DFT results

[HSE06 on r2SCAN geometries] low-density amorphous structure of InGaZnO4 at 4.75 grams per cubic centimetre, O atom (bonded to 2 In and 1 Zn; 2.39 Å from the defect) at interstitial H (charge -1; as a hydroxyl; nearest metals Zn at 2.4 Å, In at 2.7 Å, In at 2.8 Å, Zn at 2.9 Å and In at 2.9 Å) (remark: such values missed their lab check; a learned potential made the glass; metals trap two of the electrons, and in HSE06 such forms are almost never as stable as charge +1; includes a lasting rearrangement of the glass): C_Q(¹⁷O) = 6.08 MHz
[r2SCAN ΔSCF on r2SCAN+rVV10 geometries] Mo(110), with half a layer of O in threefold hollows (2×1), surface O atom (bonded to 3 Mo, and to Ga of the adsorbate; 0.1 Å above the adsorbate-free surface's top heavy atom) beside intact adsorbed GaEt3, coverage 0.89 per nm² (remark: its lab check passed, but had no case like this; at best metastable, as a reacted form is lower): O 1s binding energy (referenced to the Fermi level, calibrated to one measured line) = 530.47 eV
[HISS] HfO2 (Pca21), vacancy of Hf, net spin 1 μB at charge -3 and 0 μB at charge -4, in a metastable form at charge -4 (remark: one charge is never the lowest (negative U); from an extrapolated curve; such barriers missed their lab check, and real ones can be far lower): ΔE_b for hole capture, q = -4 (classical, from potential energy curves along the configuration coordinate) = 0.13 eV
[scalar-relativistic LDA] pair of neutral Ba and Hg atoms in vacuum, lowest electronic state found, head-on collision, vs. center-of-mass energy (remark: not checked against measurements): apsis of the collision at 1000 eV = 0.783 angstrom, apsis of the collision at 3000 eV = 0.577 angstrom
[HSE06-D3(BJ)//r2SCAN+rVV10] otherwise H-terminated Si(111), reaction SiHCl3(g) → SiHCl2* + Cl* (dissociative adsorption) at two neighbouring top atoms (bare Si and bare Si), cell cross-section 1.15 nm² parallel to the surface (remark: not checked against measurements): E_ads before reaction (negative = bound) = -0.52 eV, reaction energy ΔE, separated reactants → product = -2.80 eV
[PBEsol] amorphous SiO2 slab bearing 4.1 OH per square nanometer of surface, band of the O-H stretch of hydrogen-bonded OH bonded to Si (the higher in wavenumber of 2 such; one mode per cell) at the reacting site after the step O-H* + SiH3(NiPr2) → O-SiH3* + HNiPr2, cell covering 1.5 square nanometres (remark: one small patch, and a learned potential made the glass; the product may have lower forms): mean length of the bonds involved in the stretch = 0.993 angstrom
[ωB97X-D3(BJ)] gaseous LaH(OMe)2⁻, doublet, anion of: hydridodimethoxolanthanum: center–ligand internuclear distance R(La–H) = 2.241 angstrom, center–ligand internuclear distance R(La–O) = 2.206 angstrom, H–La–O angle = 107 deg, θ(O–La–O) = 109 deg
[RPBE ΔSCF on r2SCAN+rVV10 geometries] bare Ru(0001), C atom (bonded to F and 2 C, and to Ru of the surface; C-F 1.41 Å, C-C 1.44 to 1.47 Å, C-surface Ru 2.14 Å) of intact adsorbed hexafluorobutadiene, coverage 0.99 per nm² (remark: its lab check passed, but had no case like this): C 1s binding energy (referenced to the Fermi level, calibrated to one measured line) = 286.08 eV
[ωB97M-V//ωB97X-D3(BJ)] formation of CHF2CF⁻ and H from the weakly bound fragment complex CHF2CHF⁻ in the gas phase, parent molecule: 1,2,2-trifluoroethyl radical (remark: not checked against measurements): fragmentation energy at 0 K = 4.41 eV
[r2SCAN+rVV10] clean W(110), reaction HfCl4 → HfCl3* + Cl* at a full inhibitor layer of 2,2,6,6-tetramethyl-3,5-heptanedione (enol) (bound by Hthd → C11H19O2* + ½ H2; 1.3 per nm²), less one molecule per cell,, cell footprint 1.48 nm²: net Bader charge of the reacting W atom at the TS = 0.08 e, net Bader charge of the reacting Hf atom at the TS = 1.88 e, net Bader charge of the reacting Cl atom at the TS = -0.67 e
[r2SCAN+rVV10] SiI4 adsorbed on bare Rh(111), coverage 1.01 per nm², reacted: split into SiI (on Rh) and 3 × I (on Rh), 3 I-Si bonds opened: shortest bond length between an I atom of the adsorbate and an Rh atom of the surface = 2.64 angstrom, shortest bond length between an Si atom of the adsorbate and an Rh atom of the surface = 2.27 angstrom
[scalar-relativistic r2SCAN] pair of neutral As and Br atoms in vacuum, lowest-lying state found, rV(r)/(Z_1Z_2) in atomic units (remark: not checked against measurements): ratio of the interatomic potential to the unscreened nuclear Coulomb repulsion at 0.25 Å = 0.175, ratio of the interatomic potential to the unscreened nuclear Coulomb repulsion at 0.3 Å = 0.136, ratio of the interatomic potential to the unscreened nuclear Coulomb repulsion at 0.35 Å = 0.106, ratio of the interatomic potential to the unscreened nuclear Coulomb repulsion at 0.4 Å = 0.0845, ratio of the interatomic potential to the unscreened nuclear Coulomb repulsion at 0.45 Å = 0.0679, ratio of the interatomic potential to the unscreened nuclear Coulomb repulsion at 0.5 Å = 0.0551
[rev-vdW-DF2] CH2CHCH on Si-terminated tetragonal WSi2(112) (remark: this method missed its lab check): formation energy w.r.t. CH4(g) + H2(g) = 2.29 eV
[ωB97M-V//ωB97X-D3(BJ)] dissociative electron attachment to gas-phase AlCl2(NCO) forming NCO⁻ and AlCl2 (remark: not checked against measurements): 0 K thermochemical limit for the reaction = 1.72 eV